Relaxed structures from a DFT study of interstitial Mn at the Lomer edge dislocation in Si (Fd-3m)

They can include metastable forms and reference structures, such as a clean host or a free molecule. Learned potentials proposed many of the starting structures, and made any amorphous part.

The defect in the dipole's cell (MnSi560, net moment 5 μB), relaxed in r2SCAN:
561
Lattice="19.118 -19.3038 -1.9265 19.1181 19.3038 1.9234 0 0 15.3992" pbc="T T T"
Si 19.211 -17.244 -0.002
Si 21.226 -15.861 -0.002
Si 17.401 -15.837 -0.002
Si 15.892 -11.685 -0.001
Si 19.631 -11.737 -0.002
Si 23.475 -11.726 -0.002
Si 12.125 -11.56 -0.001
Si 25.455 -10.359 -0.002
Si 10.194 -10.294 -0.001
Si 14.049 -10.296 -0.001
Si 17.782 -10.322 -0.002
Si 21.554 -10.343 -0.002
Si 8.279 -6.473 -0.001
Si 12.118 -6.472 -0.002
Si 15.826 -6.311 -0.002
Si 19.527 -6.195 -0.003
Si 23.389 -6.169 -0.006
Si 27.369 -6.012 0.01
Si 31.304 -6.043 -0.013
Si 10.198 -5.237 -0.002
Si 6.498 -5.022 -0.001
Si 13.9 -5.022 -0.002
Si 17.576 -4.814 -0.002
Si 21.388 -4.804 -0.003
Si 25.283 -4.748 -0.016
Si 33.368 -4.744 -0.009
Si 29.368 -4.573 -0.011
Si 9.008 -1.242 -0.002
Si 11.388 -1.242 -0.001
Si 5.423 -0.762 -0.001
Si 14.969 -0.76 -0.003
Si 1.558 -0.706 -0.002
Si 18.826 -0.702 -0.004
Si 22.679 -0.659 -0.008
Si 35.932 -0.665 -0.007
Si 32.018 -0.551 -0.004
Si 26.5 -0.468 -0.044
Si 18.868 -18.587 1.924
Si 17.585 -14.483 1.924
Si 21.402 -14.49 1.923
Si 19.536 -13.104 1.923
Si 23.403 -13.128 1.922
Si 15.825 -12.998 1.924
Si 10.197 -9.013 1.924
Si 14.05 -9.012 1.924
Si 17.783 -8.985 1.923
Si 21.553 -8.952 1.923
Si 25.455 -8.924 1.922
Si 29.32 -8.917 1.922
Si 8.265 -7.747 1.924
Si 12.128 -7.747 1.924
Si 15.893 -7.623 1.924
Si 19.627 -7.561 1.923
Si 23.471 -7.565 1.923
Si 27.384 -7.471 1.922
Si 10.198 -3.992 1.924
Si 6.594 -3.722 1.924
Si 13.803 -3.721 1.924
Si 17.372 -3.459 1.923
Si 21.166 -3.437 1.923
Si 25.022 -3.397 1.923
Si 33.591 -3.368 1.922
Si 29.567 -3.158 1.922
Si 8.512 -2.475 1.924
Si 11.884 -2.475 1.924
Si 5.004 -2.095 1.925
Si 15.393 -2.092 1.923
Si 19.168 -2.042 1.923
Si 22.985 -2.009 1.923
Si 35.642 -2.02 1.922
Si 31.741 -1.922 1.922
Si 26.65 -1.744 1.923
Mn 28.855 -0.779 1.927
Si 7.946 1.901 1.924
Si 12.446 1.901 1.923
Si 3.948 2.027 1.924
Si 16.438 2.029 1.923
Si 20.286 2.062 1.923
Si 24.052 2.137 1.923
Si 34.535 2.105 1.921
Si 27.603 2.505 1.922
Si 30.996 2.475 1.922
Si 10.197 3.119 1.923
Si 6.052 3.35 1.924
Si 14.338 3.352 1.923
Si 18.276 3.448 1.923
Si 22.077 3.493 1.923
Si 25.671 3.739 1.922
Si 32.926 3.717 1.922
Si 29.312 3.995 1.922
Si 8.262 7.494 1.924
Si 12.131 7.493 1.924
Si 16.035 7.576 1.923
Si 19.871 7.574 1.923
Si 23.611 7.625 1.923
Si 27.38 7.746 1.923
Si 10.199 8.937 1.924
Si 14.06 8.94 1.923
Si 17.951 8.965 1.923
Si 21.722 8.987 1.922
Si 25.456 9.01 1.923
Si 23.69 12.993 1.922
Si 16.133 13.133 1.919
Si 19.991 13.108 1.921
Si 18.132 14.499 1.922
Si 21.941 14.489 1.923
Si 19.21 -17.244 3.85
Si 21.225 -15.861 3.848
Si 17.4 -15.837 3.85
Si 15.892 -11.684 3.849
Si 19.631 -11.737 3.848
Si 23.475 -11.726 3.847
Si 12.125 -11.56 3.85
Si 25.455 -10.359 3.847
Si 10.195 -10.294 3.849
Si 14.049 -10.297 3.849
Si 17.782 -10.321 3.848
Si 21.554 -10.343 3.848
Si 8.279 -6.473 3.85
Si 12.118 -6.473 3.849
Si 15.825 -6.312 3.85
Si 19.526 -6.196 3.849
Si 27.369 -6.011 3.835
Si 10.198 -5.237 3.849
Si 6.498 -5.022 3.85
Si 13.899 -5.022 3.849
Si 17.576 -4.815 3.849
Si 21.388 -4.804 3.849
Si 9.008 -1.242 3.849
Si 11.388 -1.242 3.849
Si 14.97 -0.76 3.849
Si 35.931 -0.665 3.849
Si 32.018 -0.551 3.848
Si 7.554 0.55 3.849
Si 12.84 0.551 3.849
Si 16.772 0.678 3.849
Si 20.631 0.721 3.848
Si 28.09 1.237 3.82
Si 30.504 1.205 3.819
Si 10.196 4.58 3.849
Si 6.176 4.748 3.849
Si 14.213 4.748 3.849
Si 18.1 4.815 3.849
Si 33.013 5.018 3.848
Si 29.309 5.237 3.849
Si 8.237 6.045 3.849
Si 12.156 6.045 3.849
Si 16.104 6.176 3.849
Si 19.959 6.212 3.85
Si 27.388 6.471 3.848
Si 31.232 6.469 3.848
Si 21.728 10.322 3.848
Si 25.461 10.293 3.848
Si 14.064 10.373 3.849
Si 17.959 10.352 3.849
Si 16.045 11.738 3.849
Si 19.885 11.744 3.848
Si 23.618 11.682 3.848
Si 12.143 11.827 3.849
Si 22.143 15.843 3.848
Si 18.345 15.863 3.848
Si 20.343 17.254 3.848
Si 23.389 -6.169 3.851
Si 31.304 -6.043 3.857
Si 25.283 -4.748 3.861
Si 33.368 -4.743 3.854
Si 29.368 -4.573 3.855
Si 5.423 -0.761 3.85
Si 1.558 -0.705 3.851
Si 18.826 -0.702 3.85
Si 22.679 -0.659 3.854
Si 26.499 -0.468 3.89
Si 3.617 0.674 3.85
Si 24.43 0.839 3.876
Si 34.129 0.776 3.851
Si 21.904 4.838 3.853
Si 25.599 5.029 3.853
Si 23.67 6.316 3.85
Si 18.86 -18.589 5.774
Si 17.585 -14.483 5.774
Si 21.402 -14.49 5.773
Si 19.536 -13.103 5.774
Si 23.402 -13.128 5.772
Si 15.821 -13.002 5.77
Si 10.197 -9.014 5.775
Si 14.049 -9.014 5.775
Si 17.781 -8.987 5.775
Si 21.551 -8.954 5.774
Si 25.457 -8.92 5.769
Si 29.318 -8.915 5.771
Si 8.266 -7.748 5.775
Si 12.127 -7.748 5.774
Si 15.892 -7.625 5.775
Si 19.625 -7.563 5.774
Si 23.468 -7.567 5.775
Si 27.385 -7.462 5.766
Si 10.198 -3.99 5.774
Si 6.59 -3.721 5.774
Si 13.808 -3.72 5.774
Si 17.386 -3.457 5.773
Si 21.205 -3.433 5.773
Si 25.143 -3.336 5.772
Si 33.481 -3.338 5.773
Si 29.319 -3.094 5.762
Si 8.51 -2.475 5.774
Si 11.886 -2.475 5.774
Si 4.995 -2.095 5.775
Si 15.401 -2.093 5.773
Si 19.19 -2.044 5.773
Si 23.04 -2.012 5.774
Si 35.585 -2.017 5.773
Si 27.028 -1.877 5.76
Si 31.584 -1.893 5.772
Si 7.946 1.901 5.774
Si 12.447 1.901 5.774
Si 3.948 2.027 5.775
Si 16.439 2.03 5.775
Si 20.287 2.062 5.776
Si 24.048 2.136 5.804
Si 34.536 2.103 5.776
Si 30.989 2.448 5.768
Si 27.615 2.462 5.785
Si 10.197 3.119 5.774
Si 6.052 3.35 5.774
Si 14.338 3.352 5.774
Si 18.277 3.447 5.775
Si 22.077 3.494 5.785
Si 25.689 3.714 5.77
Si 32.915 3.703 5.764
Si 29.309 3.972 5.761
Si 8.262 7.494 5.774
Si 12.132 7.493 5.774
Si 16.035 7.577 5.774
Si 19.871 7.574 5.776
Si 23.611 7.626 5.775
Si 27.381 7.745 5.774
Si 10.199 8.937 5.774
Si 14.06 8.941 5.774
Si 17.952 8.966 5.775
Si 21.722 8.988 5.774
Si 25.457 9.009 5.774
Si 23.69 12.992 5.774
Si 16.133 13.134 5.778
Si 19.991 13.108 5.775
Si 18.132 14.499 5.775
Si 21.941 14.489 5.774
Si 19.208 -17.245 7.698
Si 21.224 -15.861 7.698
Si 17.396 -15.841 7.697
Si 15.888 -11.691 7.699
Si 19.631 -11.737 7.698
Si 23.476 -11.724 7.696
Si 12.122 -11.57 7.699
Si 25.456 -10.356 7.696
Si 10.195 -10.298 7.699
Si 14.045 -10.303 7.698
Si 17.778 -10.326 7.699
Si 21.554 -10.343 7.699
Si 8.278 -6.472 7.699
Si 12.117 -6.472 7.698
Si 15.827 -6.31 7.698
Si 19.529 -6.194 7.698
Si 23.394 -6.161 7.696
Si 27.351 -6.021 7.695
Si 31.277 -6.024 7.694
Si 10.197 -5.237 7.699
Si 6.495 -5.022 7.699
Si 13.9 -5.021 7.698
Si 17.578 -4.815 7.698
Si 21.392 -4.804 7.697
Si 25.286 -4.735 7.696
Si 33.343 -4.735 7.697
Si 29.313 -4.558 7.693
Si 9.008 -1.242 7.698
Si 11.389 -1.242 7.699
Si 5.419 -0.762 7.699
Si 14.975 -0.761 7.698
Si 1.551 -0.706 7.7
Si 18.838 -0.704 7.699
Si 22.703 -0.662 7.7
Si 35.915 -0.664 7.698
Si 26.638 -0.541 7.697
Si 31.974 -0.546 7.698
Si 7.553 0.549 7.699
Si 12.842 0.551 7.698
Si 3.613 0.673 7.699
Si 16.779 0.676 7.698
Si 20.646 0.717 7.698
Si 24.507 0.773 7.7
Si 34.106 0.767 7.697
Si 28.117 1.227 7.705
Si 30.499 1.228 7.702
Si 10.196 4.581 7.699
Si 6.176 4.748 7.699
Si 14.213 4.749 7.699
Si 18.101 4.816 7.7
Si 21.904 4.837 7.708
Si 25.606 5.019 7.696
Si 33.01 5.01 7.691
Si 29.309 5.221 7.692
Si 8.236 6.046 7.699
Si 12.156 6.046 7.699
Si 16.104 6.176 7.7
Si 19.959 6.212 7.703
Si 23.676 6.308 7.697
Si 27.392 6.464 7.695
Si 31.229 6.461 7.693
Si 21.729 10.321 7.7
Si 25.462 10.292 7.7
Si 14.066 10.369 7.703
Si 17.959 10.353 7.7
Si 16.045 11.736 7.702
Si 19.886 11.743 7.7
Si 23.619 11.68 7.699
Si 12.147 11.82 7.705
Si 22.128 15.846 7.698
Si 18.306 15.87 7.699
Si 20.321 17.254 7.698
Si 18.86 -18.589 9.622
Si 17.585 -14.484 9.621
Si 21.402 -14.489 9.622
Si 19.535 -13.104 9.622
Si 23.404 -13.126 9.622
Si 15.821 -13.003 9.626
Si 10.196 -9.014 9.622
Si 14.049 -9.014 9.621
Si 17.782 -8.986 9.622
Si 21.554 -8.95 9.622
Si 25.453 -8.922 9.622
Si 29.314 -8.914 9.622
Si 8.265 -7.748 9.623
Si 12.127 -7.748 9.623
Si 15.893 -7.625 9.622
Si 19.626 -7.562 9.622
Si 23.471 -7.561 9.622
Si 27.379 -7.468 9.622
Si 10.198 -3.99 9.623
Si 6.589 -3.72 9.624
Si 13.808 -3.719 9.623
Si 17.389 -3.457 9.622
Si 21.209 -3.434 9.622
Si 25.152 -3.341 9.622
Si 33.471 -3.339 9.622
Si 29.311 -3.102 9.622
Si 8.51 -2.475 9.623
Si 11.886 -2.475 9.624
Si 4.993 -2.095 9.624
Si 15.403 -2.093 9.623
Si 19.195 -2.046 9.623
Si 23.047 -2.015 9.622
Si 35.578 -2.018 9.621
Si 27.045 -1.893 9.622
Si 31.573 -1.896 9.622
Si 7.945 1.901 9.623
Si 12.448 1.901 9.623
Si 3.946 2.027 9.624
Si 16.443 2.028 9.623
Si 20.294 2.059 9.622
Si 24.083 2.104 9.623
Si 34.528 2.101 9.621
Si 27.615 2.474 9.621
Si 31 2.47 9.622
Si 10.197 3.118 9.623
Si 6.051 3.349 9.623
Si 14.34 3.351 9.623
Si 18.282 3.445 9.622
Si 22.099 3.471 9.623
Si 25.691 3.717 9.622
Si 32.922 3.715 9.622
Si 29.309 3.982 9.622
Si 8.261 7.495 9.623
Si 12.13 7.494 9.624
Si 16.035 7.576 9.626
Si 19.869 7.578 9.624
Si 23.616 7.621 9.623
Si 27.385 7.737 9.622
Si 10.197 8.939 9.623
Si 14.06 8.939 9.627
Si 17.95 8.968 9.625
Si 21.725 8.984 9.623
Si 25.461 9.004 9.623
Si 23.687 12.995 9.623
Si 16.117 13.142 9.624
Si 19.983 13.112 9.623
Si 18.119 14.501 9.623
Si 21.935 14.489 9.623
Si 19.21 -17.244 11.546
Si 21.225 -15.86 11.546
Si 17.4 -15.837 11.545
Si 15.892 -11.685 11.548
Si 19.631 -11.738 11.546
Si 23.476 -11.724 11.548
Si 12.125 -11.56 11.547
Si 25.456 -10.356 11.548
Si 10.195 -10.294 11.548
Si 14.049 -10.297 11.547
Si 17.782 -10.322 11.547
Si 21.554 -10.343 11.546
Si 8.278 -6.472 11.548
Si 12.117 -6.472 11.547
Si 15.826 -6.311 11.547
Si 19.528 -6.194 11.547
Si 23.393 -6.161 11.548
Si 27.351 -6.021 11.549
Si 31.277 -6.024 11.55
Si 10.197 -5.237 11.548
Si 6.495 -5.022 11.548
Si 13.9 -5.022 11.548
Si 17.578 -4.815 11.547
Si 21.392 -4.805 11.547
Si 25.286 -4.735 11.548
Si 33.343 -4.735 11.547
Si 9.008 -1.242 11.548
Si 11.389 -1.242 11.548
Si 5.419 -0.762 11.549
Si 14.975 -0.761 11.547
Si 1.551 -0.706 11.548
Si 18.838 -0.704 11.547
Si 22.703 -0.662 11.545
Si 35.915 -0.664 11.545
Si 26.638 -0.541 11.548
Si 31.974 -0.546 11.545
Si 7.552 0.549 11.548
Si 12.842 0.55 11.548
Si 3.613 0.673 11.549
Si 16.779 0.676 11.547
Si 20.646 0.716 11.546
Si 24.507 0.773 11.546
Si 34.106 0.767 11.545
Si 28.117 1.228 11.538
Si 30.499 1.228 11.543
Si 10.196 4.581 11.548
Si 6.176 4.748 11.548
Si 14.213 4.748 11.548
Si 18.102 4.813 11.546
Si 21.905 4.837 11.537
Si 25.607 5.018 11.548
Si 8.236 6.046 11.548
Si 12.155 6.046 11.548
Si 16.107 6.172 11.547
Si 19.96 6.211 11.543
Si 23.677 6.307 11.548
Si 27.392 6.463 11.55
Si 21.726 10.322 11.546
Si 25.461 10.292 11.546
Si 14.057 10.379 11.548
Si 17.954 10.356 11.548
Si 16.038 11.742 11.549
Si 19.882 11.744 11.547
Si 23.617 11.681 11.546
Si 12.132 11.835 11.548
Si 22.125 15.846 11.548
Si 18.3 15.871 11.548
Si 20.317 17.254 11.548
Si 29.313 -4.558 11.551
Si 33.01 5.009 11.553
Si 29.31 5.22 11.552
Si 31.229 6.46 11.55
Si 24.048 2.136 13.442
Si 18.869 -18.587 13.471
Si 17.585 -14.483 13.471
Si 21.402 -14.49 13.472
Si 19.536 -13.104 13.472
Si 23.403 -13.128 13.472
Si 15.825 -12.998 13.473
Si 10.196 -9.013 13.473
Si 14.05 -9.012 13.472
Si 17.782 -8.986 13.472
Si 21.551 -8.954 13.471
Si 25.457 -8.92 13.475
Si 29.318 -8.915 13.473
Si 8.265 -7.748 13.473
Si 12.127 -7.747 13.473
Si 15.893 -7.624 13.472
Si 19.626 -7.562 13.471
Si 23.468 -7.567 13.469
Si 27.385 -7.462 13.478
Si 10.198 -3.991 13.473
Si 6.59 -3.721 13.473
Si 13.808 -3.72 13.472
Si 17.386 -3.458 13.472
Si 21.205 -3.434 13.472
Si 25.143 -3.336 13.472
Si 33.481 -3.338 13.471
Si 29.318 -3.094 13.483
Si 8.51 -2.475 13.472
Si 11.886 -2.475 13.473
Si 4.995 -2.095 13.473
Si 15.401 -2.093 13.472
Si 19.19 -2.045 13.472
Si 23.04 -2.012 13.471
Si 35.585 -2.017 13.469
Si 27.028 -1.877 13.485
Si 31.584 -1.893 13.471
Si 7.946 1.901 13.473
Si 12.446 1.901 13.472
Si 3.948 2.027 13.473
Si 16.439 2.029 13.471
Si 20.288 2.061 13.47
Si 34.535 2.103 13.466
Si 30.989 2.448 13.476
Si 27.616 2.462 13.459
Si 10.196 3.119 13.472
Si 6.052 3.35 13.473
Si 14.338 3.352 13.472
Si 18.278 3.446 13.472
Si 22.077 3.493 13.461
Si 25.689 3.714 13.475
Si 32.915 3.703 13.48
Si 29.309 3.972 13.484
Si 8.261 7.494 13.473
Si 12.13 7.494 13.473
Si 16.035 7.575 13.47
Si 19.872 7.573 13.469
Si 23.611 7.626 13.469
Si 27.381 7.745 13.47
Si 10.197 8.939 13.473
Si 14.06 8.939 13.469
Si 17.952 8.964 13.47
Si 21.722 8.987 13.47
Si 25.457 9.009 13.471
Si 23.687 12.994 13.471
Si 16.116 13.142 13.473
Si 19.983 13.111 13.472
Si 18.12 14.5 13.472
Si 21.935 14.489 13.472
Si 7.554 0.55 15.398
Si 12.839 0.551 15.397
Si 3.617 0.673 15.398
Si 16.772 0.678 15.396
Si 20.632 0.72 15.396
Si 24.43 0.839 15.369
Si 34.13 0.776 15.392
Si 28.09 1.237 15.423
Si 30.504 1.205 15.425
Si 10.196 4.58 15.398
Si 6.176 4.748 15.398
Si 14.213 4.748 15.397
Si 18.1 4.816 15.396
Si 21.904 4.837 15.393
Si 25.599 5.029 15.391
Si 33.013 5.018 15.396
Si 29.309 5.237 15.396
Si 8.236 6.046 15.398
Si 12.155 6.046 15.397
Si 16.104 6.176 15.397
Si 19.959 6.211 15.395
Si 23.67 6.316 15.394
Si 27.388 6.471 15.396
Si 31.232 6.469 15.396
Si 21.728 10.321 15.396
Si 25.461 10.293 15.396
Si 14.067 10.368 15.393
Si 17.96 10.351 15.395
Si 16.046 11.735 15.394
Si 19.885 11.742 15.396
Si 23.618 11.681 15.396
Si 12.147 11.82 15.392
Si 22.128 15.845 15.397
Si 18.306 15.87 15.397
Si 20.321 17.254 15.397
